Relaxed structures from a DFT study of these cases:
- a Ga vacancy with added H near the interface of amorphous HfO2 on amorphous InGaZnO4
- a Ga vacancy near the interface of amorphous HfO2 on amorphous InGaZnO4

They can include metastable forms and reference structures, such as a clean host or a free molecule. Learned potentials proposed many of the starting structures, and made any amorphous part.

A periodic cell (Ga19Hf40In20O160Zn20, charge +1), relaxed in r2SCAN:
259
Lattice="11 0 0 0 11 0 0 0 26.3517" pbc="T T T"
O 7.869 1.032 0.041
O 6.078 8.36 0.086
In 1.739 9.285 0.255
O 5.193 0.052 0.445
O 4.419 5.682 0.411
O 3.474 8.252 0.647
Ga 0.873 4.33 0.711
O 10.35 5.565 0.85
In 9.504 2.158 0.904
Zn 5.259 1.997 0.992
O 0.222 7.934 1.114
O 7.624 9.773 1.518
Zn 7.006 7.496 1.592
O 7.196 5.414 1.701
In 4.872 9.56 1.836
O 0.761 10.28 1.844
In 1.899 1.034 1.922
In 9.703 9.547 1.868
O 0.797 2.856 1.995
O 1.86 5.379 1.953
Zn 7.282 0.572 2.114
O 3.684 2.148 2.191
Ga 9.013 5.507 2.246
In 3.678 6.586 2.184
O 8.804 7.456 2.308
O 6.651 2.407 2.351
Ga 0.696 6.78 2.487
O 9.279 0.823 2.628
O 9.24 3.649 2.66
O 5.394 7.739 2.773
O 3.23 10.445 2.818
Zn 2.965 3.766 2.897
Zn 6.212 4.191 2.928
O 2.036 7.834 3.12
O 5.866 10.849 3.446
O 4.523 4.894 3.454
O 10.489 5.934 3.627
Ga 1.649 9.619 3.583
Zn 4.253 0.941 3.725
In 0.134 3.853 3.795
Zn 8.149 2.465 3.887
O 10.366 9.286 3.923
O 1.262 0.623 4.077
In 9.166 7.614 4.547
In 10.213 0.399 4.568
O 2.027 4.05 4.585
O 7.728 5.996 4.558
In 5.857 7.204 4.747
Ga 6.825 10.408 4.935
O 6.766 3.317 5.036
O 3.755 6.88 4.972
O 7.332 8.683 5.008
O 8.169 0.734 5.235
O 10.232 2.658 5.207
O 3.772 1.732 5.407
O 2.126 9.45 5.435
In 3.698 4.858 5.536
Ga 7.306 4.827 5.933
In 2.073 0.592 6.1
Zn 5.437 2.19 6.129
Ga 3.089 8.066 6.167
O 5.699 5.657 6.342
O 5.983 0.124 6.432
O 10.995 10.766 6.417
O 9.963 7.528 6.508
O 4.819 8.549 6.786
Zn 0.441 8.817 6.763
Ga 10.713 3.084 6.941
Ga 7.753 1.051 7.104
O 0.128 4.795 7.448
O 8.382 4.933 7.442
O 1.884 7.449 7.388
O 1.063 1.931 7.588
O 3.351 4.482 7.552
Ga 9.814 6.124 7.642
Ga 4.855 10.194 7.633
O 6.534 2.358 7.733
Zn 5.671 7.045 7.726
O 9.257 2.222 7.78
O 3.101 10.725 7.815
Zn 1.813 5.632 8.045
O 8.493 10.627 8.01
In 10.447 0.405 8.346
O 7.285 7.328 8.736
O 0.523 9.576 8.729
In 7.978 3.531 9.009
Zn 2.215 2.168 9.077
O 5.857 10.569 9.139
Ga 4.273 4.576 9.217
O 4.63 6.447 9.243
In 7.658 9.258 9.263
O 10.272 6.651 9.414
Ga 2.316 9.834 9.433
Zn 5.613 1.538 9.481
O 4.019 2.742 9.61
O 3.927 8.957 9.831
O 6.223 4.502 10.026
O 2.496 5.467 10.025
Ga 10.925 8.34 10.007
O 2.224 0.45 10.332
O 10.15 0.852 10.319
O 7.305 2.054 10.312
Ga 3.282 7.241 10.459
In 6.39 6.585 10.57
O 1.651 8.249 10.62
O 9.354 9.071 10.684
O 1.387 2.84 10.813
O 9.262 3.99 10.797
Ga 9.778 5.735 10.983
Ga 5.01 10.005 11.009
O 6.542 8.816 11.085
O 5.167 0.84 11.412
In 8.457 0.779 11.407
Zn 0.702 1.028 11.419
Ga 1.736 4.503 11.449
In 3.427 1.896 11.66
Zn 6.68 3.391 11.726
O 8.256 6.5 11.714
O 4.584 6.698 11.898
O 0.347 5.697 12.016
O 3.372 3.96 12.261
In 8.253 8.553 12.473
O 4.162 9.547 12.596
In 9.733 3.227 12.793
O 10.557 1.281 13.033
O 7.819 2.211 12.953
O 7.965 10.592 13.004
Ga 4.264 5.285 13.145
O 2.333 0.975 13.206
O 6.139 4.549 13.186
Zn 5.196 8.14 13.289
O 0.878 3.741 13.612
Zn 7.625 5.919 13.74
O 2.587 6.314 13.835
O 0.457 8.162 13.773
O 10.086 8.723 13.849
O 9.362 4.875 13.931
O 6.964 7.729 13.869
Zn 3.01 10.123 13.949
Zn 9.965 10.644 14.028
Hf 0.724 5.703 14.158
Hf 7.078 0.929 14.54
Hf 1.197 1.93 14.536
O 1.323 8.934 14.596
O 5.278 2.053 14.961
O 4.533 5.138 15.017
O 4.38 8.269 15.1
Hf 6.09 3.896 15.398
O 0.293 0.306 15.511
O 8.543 10.944 15.47
O 10.466 2.716 15.588
O 5.782 10.695 15.627
O 7.841 2.545 15.656
O 7.434 5.37 15.738
O 10.498 6.099 15.782
O 2.938 10.666 15.835
O 2.542 2.457 15.902
Hf 3.501 6.655 15.866
Hf 9.307 4.426 16.048
O 1.852 5.359 16.11
Hf 4.292 1.063 16.469
Hf 5.728 8.857 16.549
Hf 9.608 1.173 16.578
Hf 1.097 9.796 16.745
O 7.447 8.002 16.953
O 2.295 7.872 17.175
O 10.694 8.265 17.228
O 5.614 4.055 17.296
O 5.003 6.934 17.26
O 10.959 4.299 17.503
Hf 0.625 6.462 17.507
Hf 1.889 3.528 17.562
O 10.391 10.691 17.794
O 8.466 4.64 17.875
O 5.663 1.251 17.981
Hf 6.836 5.955 17.975
Hf 8.922 8.738 18.187
O 9.203 1.995 18.337
O 3.426 2.305 18.257
O 4.989 9.597 18.271
O 2.163 10.42 18.294
O 7.888 10.435 18.576
O 2.179 5.252 18.685
O 0.961 2.247 18.805
Hf 5.225 3.138 19.111
Hf 3.322 8.611 19.067
Hf 9.94 3.745 19.236
O 8.105 7.12 19.182
O 10.571 6.051 19.279
O 5.82 5.242 19.554
Hf 9.607 0.413 19.681
Hf 2.466 0.938 19.702
O 1.478 7.837 19.702
Hf 6.285 0.224 19.754
O 9.879 9.086 19.978
O 6.81 2.368 20.113
O 4.488 1.227 20.346
O 8.609 4.665 20.43
Hf 1.351 5.817 20.464
O 4.188 7.548 20.511
O 0.477 0.205 20.61
O 2.959 9.954 20.569
O 4.182 3.786 20.749
O 9.649 2.219 20.78
O 0.381 4.097 20.81
Hf 9.206 6.54 20.895
O 8.055 0.179 20.97
Hf 0.642 9.158 21.118
O 2.236 2.023 21.432
O 5.953 9.849 21.361
Hf 4.688 5.679 21.499
Hf 7.59 3.43 21.693
O 0.085 7.017 21.765
O 7.941 7.771 21.841
Hf 0.338 2.264 21.911
O 2.556 5.954 22.017
O 6.527 5.143 22.174
Hf 4.157 9.191 22.236
Hf 4.125 2.313 22.309
Hf 7.889 9.719 22.389
O 2.056 8.685 22.567
O 10.068 9.532 22.575
O 4.022 0.18 22.815
O 6.166 2.385 22.831
O 8.927 5.519 22.803
O 5.087 7.337 22.988
O 4.152 4.265 23.171
O 8.711 2.84 23.283
O 0.573 0.805 23.453
Hf 7.229 6.658 23.506
Hf 1.526 6.972 23.489
O 0.4 3.392 23.556
O 8.494 0.046 24.013
O 7.206 8.715 24.078
O 3.267 2.09 24.282
Hf 9.667 4.4 24.374
Hf 10.377 10.406 24.414
O 6.105 0.288 24.544
O 3.977 9.219 24.46
Hf 7.276 1.987 24.591
O 0.08 6.003 24.585
O 2.952 6.332 24.707
O 5.882 5.793 24.831
Hf 4.113 0.205 24.852
O 0.613 8.605 24.887
Hf 1.196 2.032 25.014
Hf 3.996 4.323 25.143
O 8.488 6.313 25.192
Hf 4.604 7.395 25.302
O 8.21 3.598 25.628
O 5.561 3.032 25.703
Hf 7.256 10.003 25.774
O 10.783 0.771 25.929
O 10.731 3.3 25.941
Hf 10.141 7.243 25.87
O 9.283 9.211 25.899
O 2.25 3.68 25.98
O 2.379 0.357 26.094
Zn 6.817 4.831 26.258

A periodic cell (Ga19Hf40In20O160Zn20, charge +2, net moment 1 μB), relaxed in r2SCAN:
259
Lattice="11 0 0 0 11 0 0 0 26.3517" pbc="T T T"
O 7.967 1.169 0.05
O 6.113 8.463 0.122
In 1.773 9.368 0.29
O 4.42 5.784 0.422
O 5.264 0.134 0.461
Ga 0.838 4.401 0.697
O 3.504 8.336 0.659
O 10.319 5.607 0.753
Zn 5.278 2.087 1.017
In 9.638 2.15 0.983
O 0.231 7.969 1.134
O 7.667 9.881 1.524
Zn 6.964 7.492 1.602
O 7.183 5.446 1.686
In 1.903 1.097 1.927
O 0.72 2.875 1.942
In 9.706 9.544 1.902
In 4.923 9.63 1.851
O 0.761 10.323 1.871
O 1.83 5.43 1.956
Zn 7.309 0.66 2.15
O 3.671 2.226 2.186
Ga 9.016 5.544 2.166
In 3.671 6.652 2.199
O 8.762 7.477 2.309
O 6.629 2.454 2.411
Ga 0.699 6.845 2.535
O 9.222 3.702 2.634
O 9.289 0.878 2.693
O 5.377 7.789 2.803
O 3.253 10.537 2.774
Zn 2.967 3.854 2.858
Zn 6.234 4.246 2.975
O 2.054 7.898 3.112
O 5.865 10.897 3.447
O 4.523 4.943 3.457
O 10.46 5.969 3.601
Ga 1.718 9.695 3.564
Zn 4.278 1.035 3.718
In 0.086 3.875 3.778
O 10.289 9.266 3.947
Zn 8.182 2.504 3.951
O 1.235 0.662 4.076
O 1.978 4.05 4.527
In 10.19 0.364 4.59
O 7.614 5.976 4.627
In 9.07 7.595 4.552
In 5.767 7.183 4.789
Ga 6.791 10.394 4.935
O 3.664 6.853 4.975
O 7.249 8.661 5.019
O 6.75 3.27 5.088
O 10.145 2.681 5.175
O 8.144 0.69 5.268
O 3.752 1.807 5.407
O 2.232 9.534 5.369
In 3.615 4.822 5.535
Ga 7.195 4.792 5.997
In 2.069 0.605 6.078
Ga 3.009 8.076 6.134
Zn 5.419 2.163 6.176
O 5.91 0.082 6.428
O 5.548 5.565 6.377
O 10.993 10.693 6.41
O 9.811 7.503 6.54
O 4.741 8.47 6.814
Zn 0.288 8.774 6.809
Ga 10.632 3.091 6.92
Ga 7.709 1.001 7.12
O 1.763 7.505 7.343
O 1.008 1.934 7.492
O 3.028 4.528 7.513
O 10.911 4.815 7.476
O 8.217 4.886 7.526
Ga 4.78 10.146 7.6
O 9.207 2.183 7.747
Ga 9.57 6.137 7.707
O 6.493 2.275 7.796
Zn 5.49 6.936 7.775
O 3.036 10.687 7.811
Zn 1.546 5.706 7.979
O 8.434 10.563 8.008
In 10.396 0.372 8.3
O 7.16 7.265 8.703
O 0.408 9.52 8.757
Zn 2.142 2.042 9.011
In 8.007 3.417 9.095
O 5.757 10.455 9.144
Ga 3.8 4.532 9.203
In 7.544 9.195 9.237
O 4.519 6.248 9.33
Ga 2.215 9.75 9.416
Zn 5.64 1.502 9.51
O 3.977 2.728 9.524
O 10.056 6.697 9.473
O 3.79 8.798 9.812
O 2.256 5.42 10.116
Ga 10.761 8.37 10.081
O 10.197 0.919 10.226
O 6.436 4.399 10.21
O 2.183 0.373 10.284
O 7.388 1.848 10.348
In 6.318 6.446 10.527
Ga 3.094 7.139 10.508
O 1.424 2.792 10.705
O 1.494 8.228 10.688
O 9.172 9.166 10.711
O 9.302 3.957 10.874
Ga 4.91 9.941 10.92
Ga 9.639 5.734 11.035
O 6.356 8.622 11.077
O 5.057 0.794 11.334
Zn 0.682 1.016 11.413
In 8.631 0.618 11.457
In 3.353 1.895 11.545
Zn 6.758 3.233 11.739
Ga 1.499 4.376 11.654
O 8.094 6.47 11.817
O 4.368 6.514 12.005
O 0.216 5.878 12.071
O 3.246 3.887 12.326
In 7.987 8.527 12.495
O 4.083 9.493 12.508
In 9.667 3.195 12.89
O 7.662 10.543 12.933
O 10.378 0.945 12.953
O 7.846 2.165 13.017
O 2.258 0.967 13.102
Ga 4.398 4.994 13.133
O 0.695 3.454 13.196
Zn 4.956 7.987 13.166
O 6.149 4.347 13.275
O 9.808 8.381 13.58
Zn 7.456 5.846 13.783
O 1.478 8.568 13.765
Zn 3.007 10.267 13.777
O 9.365 5.08 13.911
Hf 10.856 6.703 13.966
Zn 9.952 10.299 14.042
O 6.719 7.702 14.06
Hf 1.09 1.89 14.438
Hf 7.061 0.837 14.495
O 1.811 6.029 14.641
O 4.377 4.957 15.009
O 4.21 7.911 14.98
O 0.928 8.472 14.97
O 5.283 1.771 15.208
O 0.229 0.206 15.424
O 10.302 2.695 15.368
O 5.865 10.357 15.39
O 8.537 10.845 15.437
Hf 5.995 3.676 15.535
O 2.844 10.561 15.646
O 7.785 2.429 15.73
O 7.368 5.214 15.71
O 2.191 2.501 15.912
O 10.311 6.239 15.88
Hf 9.313 4.447 16.004
O 1.771 5.418 15.984
Hf 5.985 8.429 15.999
Hf 3.554 6.497 16.103
Hf 9.549 1.172 16.5
Hf 4.524 0.272 16.659
Hf 1.169 9.904 16.783
O 7.647 7.902 16.912
O 5.221 6.794 17.164
O 2.319 7.889 17.178
O 10.733 8.387 17.3
O 5.644 4.019 17.403
O 10.99 4.287 17.414
Hf 0.589 6.553 17.468
O 4.846 9.416 17.548
Hf 1.882 3.412 17.621
O 8.533 4.661 17.848
O 10.492 10.802 17.803
Hf 6.936 5.921 18.04
O 5.647 1.032 18.174
Hf 8.932 8.796 18.239
O 2.46 10.624 18.159
O 9.262 2.07 18.275
O 3.453 2.445 18.452
O 2.218 5.372 18.462
O 8.011 10.533 18.688
O 0.95 2.188 18.856
Hf 3.451 8.687 18.985
Hf 5.236 3.214 19.241
Hf 10.008 3.82 19.2
O 10.657 6.131 19.231
O 8.095 7.177 19.226
Hf 9.78 0.575 19.638
O 5.899 5.26 19.615
O 1.612 7.986 19.694
Hf 2.624 1.007 19.772
Hf 6.511 0.472 19.98
O 9.912 8.907 20.037
O 6.952 2.525 20.168
O 4.333 7.544 20.32
O 8.699 4.779 20.374
Hf 1.49 5.928 20.371
O 3.349 10.087 20.445
O 0.62 0.14 20.546
O 4.65 1.437 20.506
O 9.809 2.34 20.728
O 0.541 4.205 20.72
O 4.159 3.945 20.799
Hf 9.285 6.666 20.875
O 8.313 0.289 21.055
Hf 0.624 9.172 21.142
O 6.112 10.009 21.426
O 2.308 2.078 21.486
Hf 4.752 5.821 21.498
O 0.195 7.041 21.731
Hf 7.72 3.656 21.768
Hf 0.427 2.448 21.947
O 8.036 7.853 21.894
O 2.644 6.086 21.965
O 6.567 5.28 22.209
Hf 4.255 9.358 22.259
Hf 4.2 2.471 22.381
Hf 8.007 9.804 22.435
O 2.166 8.804 22.489
O 10.157 9.561 22.63
O 8.952 5.514 22.742
O 4.104 0.301 22.856
O 6.279 2.546 22.854
O 5.13 7.485 22.936
O 8.9 2.885 23.242
O 4.208 4.391 23.219
O 0.591 0.94 23.456
Hf 7.274 6.768 23.528
Hf 1.616 7.08 23.455
O 0.539 3.561 23.561
O 8.58 0.143 24.04
O 7.24 8.832 24.104
O 3.317 2.196 24.326
Hf 9.73 4.521 24.379
O 0.155 6.125 24.536
O 4.039 9.338 24.475
Hf 10.462 10.502 24.45
O 6.178 0.419 24.571
Hf 7.427 2.06 24.555
O 3.004 6.442 24.693
Hf 4.184 0.316 24.902
O 5.921 5.957 24.859
O 0.705 8.716 24.888
Hf 1.254 2.119 25.026
O 8.583 6.454 25.11
Hf 3.993 4.431 25.183
Hf 4.638 7.515 25.329
O 8.156 3.781 25.46
O 5.544 3.166 25.771
Hf 10.212 7.352 25.831
Hf 7.306 10.112 25.804
O 10.71 3.331 25.901
O 9.344 9.303 25.903
O 10.891 0.814 25.971
O 2.239 3.784 25.998
O 2.439 0.442 26.117
Zn 6.74 4.838 26.27

A periodic cell (Ga19Hf40In20O160Zn20, charge +2, net moment 1 μB), relaxed in r2SCAN:
259
Lattice="11 0 0 0 11 0 0 0 26.3517" pbc="T T T"
O 8.005 1.194 0.021
O 6.132 8.504 0.131
In 1.744 9.402 0.323
O 4.381 5.87 0.44
O 5.254 0.197 0.495
Ga 0.801 4.427 0.7
O 3.487 8.392 0.71
O 10.286 5.636 0.754
In 9.649 2.154 0.998
Zn 5.248 2.15 1.056
O 0.178 8.001 1.139
O 7.665 9.927 1.512
O 7.166 5.465 1.623
Zn 6.928 7.499 1.618
In 1.879 1.127 1.949
O 0.687 2.901 1.946
In 9.681 9.561 1.922
In 4.914 9.682 1.882
O 0.728 10.358 1.887
O 1.796 5.465 1.954
Zn 7.294 0.702 2.137
O 3.639 2.255 2.223
Ga 8.984 5.56 2.163
In 3.628 6.691 2.26
O 8.72 7.493 2.325
O 6.621 2.491 2.426
Ga 0.65 6.87 2.535
O 9.191 3.725 2.637
O 9.264 0.905 2.714
O 5.352 7.824 2.819
O 3.222 10.568 2.788
Zn 2.931 3.892 2.86
Zn 6.209 4.296 2.929
O 2 7.931 3.114
O 4.501 4.968 3.452
O 5.843 10.938 3.451
O 10.421 5.987 3.606
Ga 1.685 9.728 3.582
Zn 4.239 1.058 3.753
In 0.042 3.891 3.797
Zn 8.139 2.527 3.973
O 10.244 9.276 3.962
O 1.187 0.679 4.099
O 1.94 4.084 4.524
In 10.142 0.37 4.618
O 7.551 5.971 4.617
In 9.02 7.599 4.557
In 5.716 7.198 4.816
Ga 6.749 10.403 4.944
O 3.607 6.857 4.962
O 7.201 8.668 5.022
O 6.702 3.255 5.125
O 10.085 2.699 5.186
O 8.1 0.685 5.291
O 3.689 1.824 5.436
O 2.239 9.564 5.364
In 3.574 4.825 5.552
Ga 7.136 4.792 6
In 2.015 0.602 6.107
Ga 2.946 8.078 6.133
Zn 5.36 2.162 6.204
O 5.84 0.073 6.426
O 5.493 5.578 6.384
O 10.946 10.673 6.434
O 9.737 7.489 6.544
O 4.677 8.453 6.829
Ga 10.547 3.094 6.945
Zn 0.2 8.759 6.86
Ga 7.64 0.983 7.143
O 1.693 7.503 7.331
O 0.931 1.933 7.494
O 2.989 4.534 7.532
O 10.844 4.82 7.494
O 8.138 4.876 7.544
Ga 4.718 10.135 7.613
Ga 9.49 6.131 7.72
O 6.414 2.244 7.83
O 9.125 2.177 7.756
Zn 5.421 6.927 7.808
O 2.966 10.659 7.84
Zn 1.493 5.701 7.986
O 8.364 10.541 8.026
In 10.318 0.368 8.318
O 7.078 7.256 8.744
O 0.323 9.513 8.793
Zn 2.076 2.034 9.004
In 7.878 3.393 9.11
Ga 3.765 4.516 9.228
O 5.672 10.418 9.157
In 7.444 9.194 9.28
O 4.429 6.256 9.36
Ga 2.136 9.737 9.449
Zn 5.555 1.418 9.546
O 3.907 2.701 9.529
O 9.939 6.729 9.47
O 3.694 8.798 9.925
O 2.18 5.417 10.114
Ga 10.652 8.383 10.127
O 10.088 0.958 10.23
O 2.083 0.364 10.297
O 6.295 4.39 10.26
O 7.286 1.816 10.382
In 6.21 6.46 10.573
Ga 2.997 7.133 10.564
O 1.333 2.772 10.676
O 1.384 8.209 10.726
O 9.172 3.959 10.826
O 9.068 9.195 10.761
Ga 9.478 5.739 10.994
O 6.263 8.617 11.111
Ga 4.803 9.871 11.086
O 4.936 0.721 11.357
Zn 0.59 0.991 11.407
In 8.555 0.551 11.477
In 3.265 1.867 11.54
Ga 1.402 4.37 11.585
Zn 6.674 3.196 11.763
O 7.976 6.479 11.837
O 0.062 5.831 12.008
O 4.277 6.54 12.053
O 3.162 3.87 12.289
In 7.83 8.542 12.583
O 3.994 9.433 12.712
In 9.584 3.175 12.826
O 7.448 10.56 12.916
O 10.364 0.857 12.957
O 7.815 2.136 13.002
O 2.229 0.976 13.139
O 0.587 3.482 13.115
Ga 4.292 4.988 13.104
O 6.045 4.263 13.351
Zn 4.702 7.882 13.472
O 9.688 8.327 13.557
Zn 7.299 5.829 13.832
O 9.101 4.981 13.905
Hf 10.667 6.646 13.876
Zn 2.892 10.297 13.933
Zn 10.221 10.186 14.022
O 6.627 7.659 14.141
O 1.655 5.591 14.326
Hf 1.103 2 14.42
Hf 7.114 0.827 14.519
O 1.191 7.886 14.467
O 1.035 9.315 14.573
O 4.368 5.084 14.939
O 5.294 1.772 15.196
O 10.269 2.683 15.277
O 8.69 10.878 15.335
O 4.278 7.704 15.352
Hf 5.815 3.687 15.527
O 5.986 10.388 15.504
O 0.421 0.449 15.623
O 1.904 5.649 15.623
O 7.758 2.535 15.745
O 2.302 2.785 15.7
O 10.292 6.086 15.791
O 3.005 10.671 15.833
Hf 9.223 4.308 15.938
O 7.219 5.169 15.943
Hf 5.981 8.483 16.143
Hf 9.661 1.141 16.497
Hf 3.836 6.162 16.594
Hf 1.234 9.856 16.735
Hf 4.644 0.423 16.756
O 7.771 7.995 16.89
O 4.638 4.036 17.186
O 2.428 7.764 17.247
O 10.83 8.306 17.161
O 0.296 4.197 17.299
Hf 0.638 6.441 17.29
O 5.417 6.928 17.529
Hf 2.226 3.353 17.55
O 4.935 9.579 17.733
O 8.873 4.738 17.832
O 10.499 10.685 17.779
Hf 7.31 6.033 17.979
O 6.016 1.279 18.097
O 3.583 1.846 18.121
O 2.417 5.372 18.17
Hf 9.115 8.888 18.168
O 9.478 2.067 18.261
O 2.322 10.346 18.336
O 8.081 10.565 18.648
O 1.222 2.236 18.879
Hf 3.471 8.595 18.93
Hf 5.352 3.089 19.08
Hf 10.346 3.795 19.137
O 6.351 4.822 19.126
O 10.9 6.11 19.164
O 8.388 7.23 19.215
Hf 9.892 0.523 19.662
Hf 2.7 0.865 19.747
O 1.611 8.088 19.744
Hf 6.648 0.45 19.934
O 3.85 6.86 20.041
O 10.009 9.191 20.004
O 7.038 2.465 20.198
Hf 1.757 6.081 20.265
O 4.726 1.361 20.408
O 8.968 4.704 20.364
O 3.532 9.928 20.489
O 0.76 0.182 20.586
O 10.039 2.313 20.676
O 4.347 3.902 20.673
O 0.816 4.248 20.654
Hf 9.449 6.588 20.879
O 8.399 0.307 21.055
Hf 0.698 9.227 21.169
O 6.205 9.999 21.419
O 2.465 2.037 21.456
Hf 7.76 3.692 21.666
Hf 4.6 5.739 21.681
O 0.27 7.084 21.693
O 8.167 7.832 21.849
Hf 0.608 2.522 21.883
O 6.57 5.316 22.039
O 2.549 5.969 22.102
Hf 4.3 2.427 22.335
Hf 4.338 9.445 22.338
Hf 8.087 9.775 22.389
O 2.241 8.822 22.539
O 8.949 5.531 22.717
O 5.146 7.519 22.693
O 10.224 9.553 22.654
O 6.344 2.57 22.85
O 4.212 0.367 22.89
O 8.96 2.905 23.136
O 4.216 4.351 23.201
Hf 7.275 6.789 23.442
O 0.652 0.965 23.452
Hf 1.596 7.114 23.47
O 0.578 3.586 23.554
O 8.62 0.154 23.999
O 7.231 8.846 24.039
O 3.34 2.22 24.331
Hf 9.752 4.51 24.319
Hf 10.512 10.53 24.44
Hf 7.547 2.018 24.453
O 0.13 6.152 24.534
O 4.109 9.381 24.524
O 6.212 0.461 24.602
O 3.026 6.494 24.676
O 5.873 6.029 24.794
O 0.708 8.743 24.918
Hf 4.213 0.377 24.965
Hf 1.269 2.145 25.017
O 8.545 6.485 25.068
Hf 3.958 4.48 25.202
O 8.133 3.788 25.339
Hf 4.617 7.553 25.441
Hf 10.169 7.367 25.821
Hf 7.333 10.13 25.788
O 5.457 3.296 25.874
O 10.692 3.355 25.889
O 9.333 9.327 25.873
O 10.912 0.84 25.967
O 2.225 3.826 26.013
O 2.449 0.467 26.142
Zn 6.764 4.869 26.181
